Simulation summary

Nb2Cd3Ir3 (R-3m, No. 166), 1 + 1 superlattice; LAK; average DOS within approximately ±0.4 eV of the Fermi level: 0.613 states/eV per atom
Ti4CN (I-4m2, No. 119), 1 + 1 superlattice; BEEF-vdW; average DOS within approximately ±0.4 eV of the Fermi level: 0.636 states/eV per atom
Sr2HgSn (P4/mmm, No. 123); TPSS; average DOS within approximately ±0.4 eV of the Fermi level: 0.475 states/eV per atom
TaAu4Ag (P4/mmm); WC; average DOS within approximately ±0.4 eV of the Fermi level: 0.442 states/eV per atom
Ni2TeSe3S3 (P-31m, No. 162), 2 + 2 superlattice; GGA-PBEsol; average DOS within approximately ±0.4 eV of the Fermi level: 0.581 states/eV per atom
Mg2YAg (F-43m, No. 216); GGA-PBEsol; average DOS within approximately ±0.4 eV of the Fermi level: 0.613 states/eV per atom
NbTaCo3Ag (R3m, No. 160); r²SCAN; average DOS within approximately ±0.4 eV of the Fermi level: 1.336 states/eV per atom
Ir3Si2 (P-3m1, No. 164); rSCAN; average DOS within approximately ±0.4 eV of the Fermi level: 0.202 states/eV per atom